Relaxed structures from a DFT study of interstitial Zn at the Ga core of the Frank partial of vacancy type in GaAs (F-43m)

They can include metastable forms and reference structures, such as a clean host or a free molecule. Learned potentials proposed many of the starting structures, and made any amorphous part.

The defect in the dipole's cell (As308Ga308Zn), relaxed in r2SCAN:
617
Lattice="21.3215 -21.2769 -1.8854 20.0624 21.2769 1.9412 0 0 16.0337" pbc="T T T"
As 23.971 -11.867 0.05
Ga 26.29 -11.029 0.026
As 26.296 -8.568 0.029
Ga 28.543 -7.582 0
As 33.085 -7.494 0.023
Ga 7.86 -6.635 0.047
Ga 35.273 -6.273 0.048
As 21.709 -5.298 0.049
As 28.485 -5.162 0.006
Ga 24.007 -4.517 0.033
As 7.909 -4.166 0.034
Ga 30.595 -3.965 -0.044
As 35.279 -3.739 0.049
Ga 10.273 -3.613 -0.03
Ga 3.35 -2.953 0.033
As 24.14 -2.088 0.023
Ga 26.443 -1.241 0.037
As 3.494 -0.469 0.044
As 19.107 -18.336 0.096
Ga 21.493 -17.574 0.097
As 21.584 -15.111 0.075
Ga 23.941 -14.331 0.06
Ga 16.958 -14.079 0.081
As 17.006 -11.618 0.073
Ga 19.351 -10.936 0.066
Ga 12.426 -10.394 0.082
As 19.381 -8.488 0.062
As 12.441 -7.941 0.092
Ga 21.703 -7.743 0.051
Ga 14.809 -7.384 0.061
As 14.841 -4.953 0.062
Ga 17.187 -4.324 0.066
Ga 37.637 -2.847 0.057
As 17.239 -1.907 0.089
Ga 19.552 -1.171 0.067
Ga 12.697 -0.592 0.096
As 37.712 -0.349 0.053
Ga 14.954 2.117 0.218
Ga 30.2 -1.626 0.255
As 12.599 1.739 0.871
Ga 9.471 7.565 1.785
As 7.358 6.184 1.938
As 14.093 7.65 1.924
As 9.531 10.022 1.874
Ga 11.694 11.304 1.905
Ga 27.457 -14.289 2.034
As 27.469 -11.788 2.038
Ga 29.679 -10.627 2.01
As 29.751 -8.167 2.024
Ga 25.14 -7.773 2.037
Ga 31.903 -6.857 2.035
As 25.122 -5.328 2.038
Ga 27.366 -4.396 2.03
As 31.896 -4.373 2.021
As 4.501 -3.832 2.034
Ga 6.889 -3.162 2.036
Ga 34.036 -2.962 2.045
Ga 22.998 -1.253 2.03
As 7.168 -0.649 2.025
As 34.075 -0.303 2.048
Ga 4.81 0.321 2.023
As 22.993 1.176 2.046
Ga 25.308 1.942 2.047
As 4.966 2.822 2.011
Ga 7.373 3.609 2.018
As 32.184 3.562 2.05
Ga 34.568 4.073 2.035
As 25.306 4.352 2.031
As 18.538 4.524 2.045
Ga 27.65 4.924 2.027
Ga 20.826 5.303 2.028
As 34.665 6.551 2.019
As 27.724 7.359 2.012
As 20.844 7.743 1.995
Ga 30.099 7.875 2.017
Ga 23.159 8.479 2.001
Ga 16.337 8.582 1.963
As 30.12 10.331 2.005
As 23.185 10.924 1.986
As 16.306 11.025 1.95
Ga 25.524 11.606 1.993
Ga 18.61 11.867 1.965
As 25.558 14.054 1.981
As 18.634 14.323 1.956
Ga 20.974 15.106 1.968
As 21.041 17.566 1.961
As 22.679 -18.403 2.105
Ga 17.941 -17.483 2.1
As 25.116 -15.145 2.068
As 18.063 -15.004 2.085
Ga 20.424 -14.273 2.08
As 20.476 -11.811 2.069
As 13.543 -11.326 2.076
Ga 22.811 -11.044 2.056
Ga 15.896 -10.708 2.077
As 22.833 -8.589 2.053
As 15.918 -8.259 2.076
As 8.953 -7.561 2.058
Ga 18.266 -7.617 2.067
Ga 11.303 -6.958 2.067
As 18.289 -5.182 2.07
As 11.318 -4.475 2.071
Ga 20.602 -4.449 2.056
Ga 13.727 -4.111 2.067
As 20.687 -2.014 2.054
As 27.584 -1.984 2.084
As 13.701 -1.716 2.075
Ga 16.078 -1.074 2.08
Ga 38.954 0.46 2.055
Ga 31.945 1.096 2.055
As 16.256 1.316 2.092
Ga 18.523 2.094 2.062
Ga 13.995 5.258 2.127
As 11.57 4.744 2.536
Ga 30.136 -1.684 2.676
As 12.743 1.5 3.385
As 10.848 6.881 3.661
Ga 12.899 8.271 3.907
As 12.892 10.702 3.926
As 15.146 14.247 3.944
As 17.5 17.6 3.949
Ga 26.277 -11.031 4.043
As 26.286 -8.569 4.043
As 12.443 -7.931 4.048
Ga 28.521 -7.561 4.024
As 28.494 -5.155 4.036
Ga 23.992 -4.536 4.047
Ga 30.544 -3.832 4.013
As 35.276 -3.737 4.049
Ga 3.351 -2.956 4.03
As 3.5 -0.473 4.002
Ga 1.162 0.4 3.998
Ga 35.37 0.524 4.036
Ga 21.861 2.016 4.049
Ga 15.04 2.11 4.027
As 8.551 2.615 4.046
As 35.622 3.058 4.04
Ga 3.747 3.655 3.997
As 21.916 4.451 4.039
Ga 24.224 5.188 4.049
Ga 17.432 5.346 4.046
As 31.205 6.956 4.033
Ga 33.572 7.492 4.027
As 24.271 7.619 4.006
As 17.438 7.779 3.987
Ga 26.61 8.275 3.994
Ga 19.734 8.587 3.999
As 26.638 10.71 3.991
As 19.746 11.036 3.976
Ga 29.011 11.256 4.006
Ga 15.129 11.768 3.953
Ga 22.073 11.798 3.986
As 22.117 14.255 3.975
Ga 24.47 14.971 3.986
Ga 17.464 15.13 3.958
Ga 19.869 18.402 3.959
As 19.969 20.88 3.951
As 19.109 -18.338 4.107
Ga 21.495 -17.578 4.11
As 21.581 -15.115 4.087
Ga 23.938 -14.336 4.075
Ga 16.943 -14.101 4.086
As 23.962 -11.871 4.063
As 16.997 -11.636 4.078
Ga 19.343 -10.947 4.073
Ga 12.431 -10.385 4.064
As 19.373 -8.499 4.07
Ga 21.695 -7.755 4.059
As 33.081 -7.49 4.05
Ga 14.807 -7.365 4.086
Ga 7.852 -6.63 4.061
Ga 35.273 -6.269 4.059
As 21.697 -5.312 4.06
As 14.832 -4.928 4.094
Ga 17.183 -4.322 4.075
As 7.894 -4.158 4.065
Ga 37.636 -2.847 4.063
As 24.056 -2.106 4.063
As 17.242 -1.904 4.063
Ga 26.329 -1.277 4.068
Ga 19.556 -1.165 4.051
Ga 12.701 -0.785 4.133
As 37.714 -0.35 4.058
Ga 8.243 0.115 4.149
As 30.547 0.509 4.065
As 26.382 1.115 4.066
As 19.56 1.265 4.092
As 28.735 4.101 4.052
As 15.171 4.503 4.087
Ga 31.117 4.503 4.066
Ga 10.262 -3.637 4.177
Ga 11.025 3.092 4.25
As 10.346 -1.219 4.816
Ga 28.59 1.808 4.817
Zn 29.673 -1.653 5.108
Ga 9.558 7.324 5.785
As 9.595 9.873 5.828
As 7.346 6.148 5.9
As 13.995 7.518 5.94
Ga 11.689 11.293 5.934
Ga 27.492 -14.309 6.047
As 27.485 -11.802 6.035
Ga 29.714 -10.671 5.953
As 29.768 -8.191 6
Ga 25.134 -7.777 6.05
Ga 31.88 -6.787 6.029
As 31.886 -4.247 6.028
As 4.465 -3.847 6.043
Ga 4.663 0.342 6.032
Ga 25.216 1.904 6.049
As 4.95 2.824 6.001
Ga 7.374 3.601 6.018
Ga 34.532 4.03 6.045
As 25.339 4.335 6.038
Ga 27.668 5.053 6.031
Ga 20.808 5.293 6.042
As 34.647 6.517 6.032
As 27.708 7.453 6.019
As 20.856 7.736 5.999
Ga 30.099 7.895 6.028
Ga 16.249 8.513 5.981
Ga 23.168 8.482 6.006
As 30.126 10.346 6.015
As 23.186 10.924 5.992
As 16.282 10.977 5.962
Ga 25.529 11.587 6
Ga 18.59 11.844 5.976
As 25.558 14.041 5.993
As 18.625 14.307 5.964
Ga 20.967 15.098 5.974
As 21.04 17.561 5.964
As 22.692 -18.402 6.117
Ga 17.937 -17.484 6.108
As 25.135 -15.145 6.076
As 18.057 -15.006 6.094
Ga 20.417 -14.275 6.088
As 20.471 -11.813 6.079
As 13.531 -11.311 6.081
Ga 22.805 -11.046 6.067
Ga 15.892 -10.726 6.082
As 22.827 -8.591 6.064
As 15.917 -8.282 6.078
As 8.966 -7.565 6.064
Ga 18.261 -7.626 6.075
Ga 11.352 -7.086 6.079
As 25.111 -5.334 6.055
As 18.28 -5.192 6.077
As 11.404 -4.659 6.085
Ga 20.592 -4.459 6.065
Ga 27.366 -4.436 6.056
Ga 13.738 -4.006 6.1
Ga 6.831 -3.162 6.066
Ga 34.078 -2.939 6.055
As 20.634 -2.025 6.074
As 27.529 -2.008 6.127
As 13.847 -1.563 6.14
Ga 22.939 -1.258 6.061
Ga 16.196 -1.032 6.082
As 6.92 -0.633 6.085
As 34.142 -0.328 6.057
Ga 38.963 0.458 6.064
Ga 31.962 0.892 6.074
As 22.933 1.169 6.057
As 16.054 1.37 6.133
Ga 18.386 2.11 6.079
As 32.156 3.428 6.054
As 18.508 4.536 6.07
Ga 13.898 5.07 6.073
As 12.107 3.428 6.383
As 10.377 -1.183 7.342
Ga 28.599 1.816 7.295
As 10.705 6.856 7.841
Ga 12.833 8.189 7.939
As 12.88 10.649 7.939
Ga 26.286 -11.039 8.045
As 26.289 -8.582 8.048
Ga 28.541 -7.623 8.027
As 33.066 -7.451 8.04
As 28.516 -5.216 8.035
Ga 30.553 -3.879 8.04
Ga 10.273 -3.612 7.986
Ga 3.351 -2.953 8.049
Ga 8.33 0.211 7.964
Ga 1.162 0.402 8.037
As 8.583 2.824 8.046
As 35.619 3.051 8.049
Ga 3.768 3.655 8.006
As 28.731 4.116 8.023
As 21.918 4.455 8.043
Ga 31.117 4.485 8.041
Ga 24.223 5.194 8.021
As 31.205 6.944 8.028
Ga 33.565 7.5 8.03
As 24.266 7.624 8.017
As 17.448 7.778 7.982
Ga 26.606 8.274 8.037
Ga 19.741 8.583 7.993
As 26.634 10.708 8.016
As 19.748 11.031 7.981
Ga 29.003 11.258 8.014
Ga 15.111 11.753 7.957
Ga 22.072 11.793 7.992
As 15.143 14.241 7.951
As 22.108 14.248 7.982
Ga 24.457 14.961 7.99
Ga 17.462 15.128 7.964
As 17.502 17.601 7.955
Ga 19.876 18.405 7.966
As 19.995 20.883 7.959
As 19.109 -18.338 8.112
Ga 21.495 -17.575 8.113
As 21.583 -15.113 8.091
Ga 23.939 -14.334 8.078
Ga 16.944 -14.096 8.098
As 23.967 -11.872 8.067
As 16.997 -11.632 8.09
Ga 19.343 -10.946 8.083
Ga 12.424 -10.396 8.097
As 19.372 -8.497 8.08
As 12.439 -7.942 8.108
Ga 21.694 -7.753 8.07
Ga 14.807 -7.385 8.077
Ga 7.86 -6.634 8.063
Ga 35.273 -6.262 8.065
As 21.694 -5.309 8.071
As 14.837 -4.955 8.078
Ga 23.992 -4.538 8.065
Ga 17.182 -4.326 8.083
As 7.91 -4.165 8.05
As 35.282 -3.733 8.065
Ga 37.641 -2.848 8.072
As 24.062 -2.105 8.065
As 17.223 -1.908 8.104
Ga 19.531 -1.168 8.084
Ga 12.698 -0.591 8.111
As 3.496 -0.468 8.061
As 37.715 -0.351 8.071
As 30.532 0.497 8.071
Ga 35.368 0.521 8.074
As 26.383 1.149 8.053
As 19.559 1.262 8.055
Ga 21.856 2.022 8.06
As 15.112 4.516 8.116
Ga 17.387 5.348 8.08
Ga 26.323 -1.232 8.151
Ga 14.954 2.114 8.233
Ga 10.73 4.349 8.159
Ga 29.562 -1.703 8.337
As 12.598 1.739 8.889
Ga 9.473 7.565 9.799
As 14.098 7.643 9.939
As 9.533 10.025 9.887
Ga 11.684 11.331 9.922
Ga 29.688 -10.633 10.029
As 29.765 -8.172 10.046
Ga 27.406 -4.39 10.035
As 31.896 -4.282 10.044
As 7.17 -0.649 10.041
Ga 4.811 0.321 10.04
As 4.967 2.822 10.028
Ga 7.374 3.609 10.035
As 25.295 4.369 10.049
Ga 27.642 4.929 10.045
Ga 20.824 5.306 10.047
As 7.358 6.185 9.954
As 34.649 6.524 10.035
As 27.721 7.363 10.027
As 20.844 7.745 10.012
Ga 30.096 7.879 10.028
Ga 23.158 8.482 10.018
Ga 16.339 8.58 9.98
As 30.118 10.333 10.019
As 23.185 10.926 10.002
As 16.309 11.023 9.966
Ga 25.524 11.607 10.009
Ga 18.613 11.865 9.982
As 25.558 14.055 9.997
As 18.637 14.322 9.971
Ga 20.976 15.106 9.984
As 21.043 17.566 9.976
As 22.679 -18.404 10.122
Ga 17.943 -17.483 10.114
As 25.117 -15.145 10.085
As 18.064 -15.004 10.101
Ga 20.425 -14.272 10.096
Ga 27.458 -14.29 10.051
As 20.478 -11.809 10.086
As 27.472 -11.789 10.055
As 13.544 -11.325 10.09
Ga 22.814 -11.041 10.073
Ga 15.896 -10.708 10.093
As 22.838 -8.584 10.07
As 15.916 -8.26 10.092
Ga 25.148 -7.764 10.055
As 8.953 -7.559 10.075
Ga 18.263 -7.619 10.085
Ga 11.302 -6.957 10.083
Ga 31.895 -6.795 10.056
As 25.145 -5.314 10.057
As 18.282 -5.183 10.088
As 11.317 -4.474 10.088
Ga 20.593 -4.45 10.076
Ga 13.726 -4.11 10.084
As 4.501 -3.832 10.051
Ga 6.89 -3.162 10.053
Ga 34.058 -2.934 10.062
As 20.649 -2.014 10.076
As 27.703 -1.957 10.089
As 13.696 -1.716 10.093
Ga 22.943 -1.242 10.056
Ga 16.072 -1.074 10.1
As 34.072 -0.302 10.067
Ga 38.958 0.459 10.071
Ga 31.877 0.993 10.079
As 22.979 1.186 10.064
As 16.253 1.315 10.111
Ga 25.288 1.964 10.061
Ga 18.519 2.095 10.082
As 32.157 3.48 10.057
Ga 34.542 4.038 10.051
As 18.536 4.525 10.062
Ga 13.995 5.251 10.144
As 11.569 4.743 10.552
As 12.742 1.499 11.404
As 10.848 6.881 11.677
Ga 12.9 8.269 11.916
As 12.896 10.701 11.928
Ga 28.517 -7.583 12.038
As 33.093 -7.5 12.039
As 28.51 -5.187 12.038
Ga 30.566 -3.875 12.041
Ga 3.351 -2.957 12.048
As 24.055 -2.104 12.043
As 3.5 -0.473 12.019
Ga 1.163 0.4 12.015
Ga 15.04 2.108 12.047
Ga 3.748 3.654 12.015
As 31.206 6.962 12.036
Ga 33.574 7.494 12.04
As 24.269 7.626 12.025
As 17.439 7.779 12.005
Ga 26.608 8.279 12.01
Ga 19.735 8.587 12.018
As 26.638 10.713 12.007
As 19.748 11.036 11.994
Ga 29.01 11.259 12.021
Ga 15.131 11.768 11.966
Ga 22.074 11.798 12.004
As 15.15 14.248 11.955
As 22.117 14.255 11.992
Ga 24.47 14.971 12.003
Ga 17.467 15.13 11.972
As 17.505 17.599 11.964
Ga 19.872 18.402 11.975
As 19.972 20.879 11.967
As 19.108 -18.337 12.124
Ga 21.494 -17.578 12.127
As 21.581 -15.114 12.104
Ga 23.937 -14.337 12.092
Ga 16.955 -14.087 12.103
As 23.961 -11.873 12.08
As 17.004 -11.626 12.094
Ga 26.275 -11.036 12.06
Ga 19.35 -10.94 12.09
Ga 12.433 -10.381 12.08
As 26.283 -8.577 12.06
As 19.378 -8.493 12.086
As 12.443 -7.928 12.064
Ga 21.7 -7.75 12.075
Ga 14.808 -7.363 12.103
Ga 7.853 -6.631 12.079
Ga 35.28 -6.27 12.07
As 21.701 -5.307 12.074
As 14.831 -4.928 12.112
Ga 23.998 -4.535 12.059
Ga 17.181 -4.321 12.095
As 7.894 -4.159 12.082
As 35.289 -3.738 12.059
Ga 37.644 -2.847 12.078
As 17.234 -1.903 12.086
Ga 19.545 -1.162 12.079
Ga 26.316 -1.247 12.112
As 37.719 -0.35 12.072
As 30.548 0.504 12.1
Ga 35.374 0.521 12.06
As 26.39 1.139 12.062
As 19.558 1.268 12.112
Ga 21.858 2.021 12.072
As 8.551 2.615 12.063
As 35.625 3.056 12.055
As 28.737 4.12 12.067
As 15.172 4.5 12.105
As 21.913 4.456 12.059
Ga 31.12 4.511 12.054
Ga 24.219 5.196 12.07
Ga 17.432 5.346 12.065
Ga 10.262 -3.638 12.195
Ga 12.701 -0.785 12.153
Ga 8.243 0.115 12.166
Ga 29.584 -1.7 12.331
Ga 11.026 3.091 12.268
As 10.346 -1.219 12.835
Ga 28.606 1.824 12.81
Ga 9.558 7.322 13.802
As 9.597 9.869 13.848
As 7.346 6.147 13.918
Ga 11.693 11.285 13.931
Ga 29.713 -10.67 13.974
As 29.77 -8.194 14.017
Ga 31.914 -6.844 14.037
Ga 27.385 -4.37 14.02
As 31.936 -4.346 14.011
As 27.672 -1.952 14.011
Ga 4.662 0.341 14.049
Ga 32.002 0.979 14.034
As 4.95 2.823 14.018
As 32.184 3.491 14.04
Ga 7.373 3.601 14.036
Ga 27.672 5.065 14.049
As 34.662 6.54 14.047
As 13.996 7.517 13.951
As 27.709 7.463 14.034
As 20.857 7.736 14.019
Ga 30.102 7.9 14.037
Ga 16.249 8.513 13.997
Ga 23.168 8.483 14.027
As 30.128 10.35 14.028
As 23.186 10.924 14.011
As 16.283 10.977 13.977
Ga 25.529 11.587 14.018
Ga 18.59 11.844 13.993
As 25.558 14.041 14.01
As 18.625 14.308 13.981
Ga 20.967 15.098 13.991
As 21.04 17.561 13.982
As 22.69 -18.402 14.134
Ga 17.938 -17.48 14.124
As 25.135 -15.145 14.093
As 18.062 -14.999 14.111
Ga 20.422 -14.269 14.105
Ga 27.492 -14.309 14.064
As 20.477 -11.806 14.095
As 27.486 -11.803 14.052
As 13.536 -11.3 14.098
Ga 22.811 -11.037 14.084
Ga 15.898 -10.717 14.098
As 22.837 -8.581 14.079
As 15.922 -8.275 14.095
Ga 25.144 -7.758 14.064
As 8.967 -7.567 14.081
Ga 18.266 -7.62 14.092
Ga 11.352 -7.086 14.096
As 25.136 -5.31 14.061
As 18.286 -5.187 14.093
As 11.403 -4.659 14.102
Ga 20.598 -4.453 14.081
Ga 13.738 -4.007 14.119
As 4.465 -3.847 14.061
Ga 6.831 -3.163 14.083
Ga 34.079 -2.963 14.064
As 20.654 -2.02 14.085
Ga 22.968 -1.26 14.073
Ga 16.196 -1.032 14.107
As 6.919 -0.634 14.102
As 34.139 -0.324 14.067
Ga 38.963 0.458 14.081
As 22.946 1.169 14.07
Ga 25.229 1.909 14.062
Ga 18.387 2.111 14.1
Ga 34.555 4.06 14.054
As 25.344 4.341 14.053
As 18.508 4.537 14.09
Ga 13.899 5.07 14.089
Ga 20.809 5.294 14.064
As 13.847 -1.563 14.161
As 16.055 1.37 14.153
As 12.107 3.43 14.401
Ga 28.592 1.837 15.279
As 10.376 -1.183 15.361
As 10.704 6.857 15.859
Ga 12.833 8.187 15.949
As 12.88 10.645 15.944
Ga 8.328 0.21 15.982
As 30.636 0.675 16.04
Ga 3.767 3.656 16.024
As 28.746 4.128 16.034
Ga 31.132 4.512 16.045
Ga 24.229 5.187 16.041
As 31.211 6.965 16.041
Ga 33.574 7.514 16.046
As 24.269 7.619 16.036
As 17.446 7.78 15.999
Ga 19.74 8.584 16.012
As 26.635 10.707 16.034
As 19.747 11.032 15.999
Ga 29.005 11.255 16.032
Ga 15.11 11.751 15.972
Ga 22.071 11.794 16.011
As 15.144 14.239 15.966
As 22.107 14.249 16
Ga 24.456 14.96 16.007
Ga 17.462 15.129 15.981
As 17.502 17.602 15.974
Ga 19.876 18.405 15.984
As 19.995 20.883 15.976
Ga 1.16 0.402 16.055
Ga 35.365 0.525 16.084
As 26.4 1.143 16.059
As 19.569 1.26 16.072
Ga 21.869 2.015 16.076
As 8.583 2.822 16.063
As 35.619 3.062 16.064
As 15.112 4.52 16.134
As 21.924 4.45 16.061
Ga 17.387 5.35 16.098
Ga 26.608 8.273 16.057
Ga 10.729 4.352 16.178
